{"compound": "MnNiAl", "space_group": "No. 194", "method": "PBE", "net magnetization [μB/atom]": 1.08}